With HSE06-D3//r2SCAN+rVV10, we obtain for NH2 adsorbed on α-cristobalite SiO2(101) with 4.9 Cl per nm² (coverage 0.61 per nm², reacted: its N on 1 Si, Cl came loose from the slab, and in the surface 1 Si-Cl bond opened) (remark: not checked against measurements; other products may be lower) an E_ads for reactive adsorption from the gas phase (negative if exothermic) of -0.72 eV. Calculations on O3 adsorbed on bare Ni(100) (coverage 1.04 per nm², reacted: split into 3 × O (on Ni), 2 O-O bonds opened) with vdW-DF2 (remark: the same calculation in r2SCAN+rVV10 missed its lab check; other products may be lower) yield an E_ads for reactive adsorption from the gas phase (negative if exothermic) of -8.25 eV. Calculations on ZnEt2 adsorbed on fluorinated rutile SnO2(110), with 4.7 terminal F and 4.7 bridging F per nm² (coverage 0.78 per nm², reacted: its Zn on 2 F and 1 O, rearranged, and in the adsorbate 2 Zn-C bonds opened and 1 Zn-H and 1 C-C bonds formed) with rev-vdW-DF2//r2SCAN+rVV10 (remark: not checked against measurements; electrons probably enter the slab's conduction band, so it's sensitive to the cell and method; depends on the slab's thickness; other products may be lower) yield an E_ads for reactive adsorption from the gas phase (negative if exothermic) of -2.94 eV. Calculations on BCl3 on the bare surface of amorphous Al2O3 (coverage 0.90 per nm², reacted: split into BCl2 (on Al and O) and Cl (on Al), 1 B-Cl bond opened) with ωB97M-V//r2SCAN+rVV10 (remark: not checked against measurements; one small patch, and a learned potential made the glass; other products may be lower) yield an E_ads for reactive adsorption from the gas phase (negative if exothermic) of -3.29 eV. With r2SCAN+rVV10, we obtain for adsorption of SiH2Cl2 on fluorinated wurtzite ZnO(0001) carrying 5.6 bridging F per square nanometre (coverage 0.92 per nm², reacted: split into SiH2FCl (with F from the surface, unbound) and Cl (on Zn), 1 Si-Cl bond opened) (remark: not checked against measurements; the slab has an unscreened polarization field; other products may be lower) an E_ads for reactive adsorption from the gas phase (negative if exothermic) of -1.92 eV. Calculations on MoCl5 adsorbed on GaN(0001), with OH on three in four of the top Ga atoms and H2O on the rest (coverage 0.95 per nm², reacted: split into MoOCl4 (with O from the surface, unbound) and Cl (on Ga), 1 Mo-Cl bond opened) with r2SCAN+rVV10 (remark: not checked against measurements; the slab has an unscreened polarization field; the surface is metastable, as it has a lower form; other products may be lower) yield an E_ads for reactive adsorption from the gas phase (negative if exothermic) of -2.38 eV. Calculations on CF on Si(111) terminated by one H atom per surface Si atom (coverage 0.87 per nm², reacted: CHF (with H from the surface, on Si)) with RPBE-D3//r2SCAN+rVV10 (remark: not checked against measurements) yield an E_ads for reactive adsorption from the gas phase (negative if exothermic) of -3.14 eV. With ωB97M-V//r2SCAN+rVV10, we obtain for GaEt3 adsorbed on Ge(100)-(2×1), with one Cl on each dimer atom (coverage 0.78 per nm², reacted: split into GaC4H10Cl (with Cl from the surface, on Cl) and C2H5 (on Ge), 1 Ga-C bond opened) (remark: not checked against measurements; other products may be lower) an E_ads for reactive adsorption from the gas phase (negative if exothermic) of -1.91 eV. Calculations on CF2 adsorption on the bare tetragonal-phase SrTiO3(001) slab, SrO termination (coverage 0.83 per nm², reacted: split into CO (with O from the surface, on Sr), F (on Sr and Ti) and F (on Sr), 2 C-F bonds opened) with HSE06-D3//r2SCAN+rVV10 (remark: not checked against measurements; the real surface's reconstruction is left out; other products may be lower) yield an E_ads for reactive adsorption from the gas phase (negative if exothermic) of -4.84 eV. Calculations on the SiH2Cl2/monoclinic WO3(001) adsorption system, bare surface (coverage 0.92 per nm², reacted: split into SiHCl2 (on O) and OH (with O from the surface, unbound), 1 Si-H bond opened) with rev-vdW-DF2//r2SCAN+rVV10 (remark: not checked against measurements; other products may be lower) yield an E_ads for reactive adsorption from the gas phase (negative if exothermic) of -1.78 eV. Calculations on SiH2Cl2 on a GaAs(110) slab terminated by one OH per top Ga atom and one H per top As atom (coverage 0.74 per nm², reacted: split into SiOH3Cl (with OH from the surface, unbound) and Cl (on Ga), 1 Si-Cl bond opened) with ωB97M-V//r2SCAN+rVV10 (remark: not checked against measurements; the surface is metastable, as it has a lower form; other products may be lower) yield an E_ads for reactive adsorption from the gas phase (negative if exothermic) of -1.72 eV. With vdW-DF2, we obtain for trimethylchlorosilane (TMCS) adsorbed on clean Re(0001) (coverage 0.95 per nm², reacted: split into SiC3H9 (on Re) and Cl (on Re), 1 Si-Cl bond opened) (remark: the same calculation in r2SCAN+rVV10 missed its lab check; other products may be lower) an E_ads for reactive adsorption from the gas phase (negative if exothermic) of -0.67 eV. Calculations on WCl5 adsorbed on bare monoclinic HfO2(001) (coverage 0.95 per nm², reacted: split into WCl4 (on Hf and O) and Cl (on Hf), 1 W-Cl bond opened) with HSE06-D3//r2SCAN+rVV10 (remark: not checked against measurements; the surface is metastable, as it has a lower form; other products may be lower) yield an E_ads for reactive adsorption from the gas phase (negative if exothermic) of -5.10 eV. With rev-vdW-DF2, we obtain for SiH(NMe2)3 adsorbed on bare Pd(111) (coverage 0.95 per nm², reacted: split into SiC6H18N3 (on Pd) and H (on Pd), 1 Si-H bond opened) (remark: the same calculation in r2SCAN+rVV10 missed its lab check; other products may be lower) an E_ads for reactive adsorption from the gas phase (negative if exothermic) of -2.74 eV.